Simulation summary

Q: What does HSE06-D3(BJ)//r2SCAN+rVV10 with a ωB97M-V cluster correction give for the etch step (*Si)2SiF2 + HF(g) → (*Si)SiF3 + *SiH (HF breaking the Si-Si back bond; once the site has reacted with 1 F2) on (2×1)-reconstructed Si0.5Ge0.5(100) surface with each dimer atom terminated by one fluorine atom (Si site, nearest neighbors before the step: F 1.59 Å, F 1.59 Å, Si 2.33 Å, Si 2.34 Å, bond broken: 2.34 Å, cell area: 1.22 nm²) (remark: not checked against measurements; one random arrangement of the alloy)?
A: The binding energy of the reactant to the surface (negative if bound) is -0.43 eV and the reaction energy from separated reactants to product is -1.29 eV.